crystal & case & method & ¹³C Fermi contact term a [MHz] & axial component b of the carbon-13 hyperfine tensor (A∥ = a + 2b) [MHz] & net spin within the atom's Voronoi cell [electrons] & local s-channel spin population (PAW-sphere projection) [electrons] & p-orbital spin population in the atom's PAW sphere [electrons] \\
\hline
4H-SiC & vacancy–Mg defect pair (v_C–Mg_Si), 4H polytype, charge -1, spin 1/2, on the hexagonal site of C and the quasi-cubic site of Si, about Cs symmetry, nucleus: C with 4 Si at 1.87 to 1.90 Å, 4.88 Å from the atom with the most spin, mean of 2 alike & HSE & 21.3 & 2.71 & 0.030 & 0.003 & 0.013 \\